KCoS2 (#160) was studied in DFT-PBEsol, where its energy of formation equals -0.74 eV/atom. Within DFT (r2SCAN), Re6AlGe (Pm-3) is found to have a lowest optical phonon at the zone centre (negative if imaginary) of 41.44 cm⁻¹. Within MACE-MPA-0 (machine-learned potential), ZrZnGa2 (#123) is found to have a bulk modulus of 118 GPa. ZnIn2SiP4 (I-42m) was studied in DFT-PBEsol, where its calculated band gap equals 1.39 eV.